Computed values

(0001)-oriented IrAl3 surface (P63/mmc), 15.5 Å slab by DFT (LDA) → density of states within about 0.2 eV of the Fermi level 0.485 states/eV per atom
(001)-oriented YNi2Zn4 surface (P42/mnm), 10.1 Å slab by DFT (LDA) → density of states within about 0.2 eV of the Fermi level 0.572 states/eV per atom
(11-20)-oriented V3CoNi2Si3 surface (P3m1), 7.4 Å slab by DFT (LDA) → density of states within about 0.2 eV of the Fermi level 0.840 states/eV per atom
Ag2Al (Cm) by DFT (LDA) → density of states within about 0.2 eV of the Fermi level 0.255 states/eV per atom
YMn4Si2 (Cmmm) by DFT-PBEsol → density of states within about 0.2 eV of the Fermi level 0.652 states/eV per atom, shear modulus (Hill average) 130.2 GPa, Young's modulus (Hill average) 316.6 GPa, Poisson's ratio (Hill average) 0.216, longitudinal speed of sound in a polycrystal 7.478 km/s, transverse speed of sound in a polycrystal 4.503 km/s
NbRuGe (P-6m2), (11-20) surface, 10.6 Å film by DFT-HSE06 → density of states within about 0.2 eV of the Fermi level 0.582 states/eV per atom
NiAl2, thin (100)-oriented layer, ~8 Å slab cut parallel to {100} of the tetragonal parent structure, with In occupying the outermost Al sites by r²SCAN+rVV10 (remark: doubtful) → density of states within about 0.2 eV of the Fermi level 0.337 states/eV per atom
(11-20)-oriented V3Ru3Ga2 surface (R3m), 4.2 Å slab by DFT-PBEsol → density of states within about 0.2 eV of the Fermi level 0.892 states/eV per atom
(101)-oriented Ba2Zn surface (I4/mcm), 5.5 Å slab by optPBE-vdW → density of states within about 0.2 eV of the Fermi level 1.850 states/eV per atom
BaSrGe3 (Cmcm), (100) surface, 9.7 Å film by DFT-r2SCAN → density of states within about 0.2 eV of the Fermi level 0.452 states/eV per atom
(100)-oriented Zr2Co2Cu surface (P4/mbm), 13.2 Å slab by optB88-vdW → density of states within about 0.2 eV of the Fermi level 1.026 states/eV per atom
Ni3In4 (C2/m) by r²SCAN+rVV10 → density of states within about 0.2 eV of the Fermi level 0.528 states/eV per atom
(11-20)-oriented LaZnAsN surface (R3m), 4.0 Å slab by DFT-HSE06 → density of states within about 0.2 eV of the Fermi level 0.713 states/eV per atom
U3Si (I4/mcm), (101) surface, 4.8 Å film by DFT (LDA) → density of states within about 0.2 eV of the Fermi level 2.956 states/eV per atom
(110)-oriented Mo3Cr surface (P4/mmm), 8.7 Å slab by HISS → density of states within about 0.2 eV of the Fermi level 0.530 states/eV per atom
FeCo5 (P4/mmm) by DFT-HSE06 → density of states within about 0.2 eV of the Fermi level 0.485 states/eV per atom, spin polarisation near the Fermi level -63.01 %, largest spin moment on one atom 3.092 μB
Ta2WMo6 (C2/m), (110) surface, 8.4 Å film by r²SCAN+SOC → density of states within about 0.2 eV of the Fermi level 0.776 states/eV per atom
(100)-oriented La6RuTe5 surface (C2/m), 11.0 Å slab by DFT-PBEsol → density of states within about 0.2 eV of the Fermi level 0.892 states/eV per atom
(11-20)-oriented Mg4PtPdGe2 surface (P-6m2), 6.6 Å slab by optB88-vdW → density of states within about 0.2 eV of the Fermi level 0.420 states/eV per atom
La4Y4Sc (I4/mmm) by DFT-PBEsol → density of states within about 0.2 eV of the Fermi level 1.734 states/eV per atom, shear modulus (Hill average) 20.29 GPa, Young's modulus (Hill average) 51.36 GPa, elastic constant C11 66.40 GPa, elastic constant C12 13.55 GPa, elastic constant C13 28.10 GPa
(001)-oriented Pt2Pd5 surface (C2/m), 12.2 Å slab by DFT-r2SCAN → density of states within about 0.2 eV of the Fermi level 1.810 states/eV per atom
Mg2CuAl, thin (0001)-oriented layer, ~13 Å thick, indexed on the ordered crystal's axes, outermost Mg replaced by Cd by DFT (LDA) (remark: doubtful: the cell isn't fully relaxed) → density of states within about 0.2 eV of the Fermi level 0.344 states/eV per atom
Nb4AlGeC2 (P-6m2) by vdW-DF3-opt2 → density of states within about 0.2 eV of the Fermi level 0.393 states/eV per atom
LaPd4In2, thin (101)-oriented layer, ~9 Å thick, indexed on the ordered crystal's axes, outermost In replaced by Sn by DFT-HSE06 → density of states within about 0.2 eV of the Fermi level 0.315 states/eV per atom